{"formula": "orthorhombic Na₆CTe", "sg": "Pmmm, #47", "xc": "WC", "enthalpy of formation [eV per atom]": 0.2}
{"formula": "monoclinic ZrO2", "sg": "P21/c", "xc": "AM05", "average electron effective mass [mₑ]": 1.41}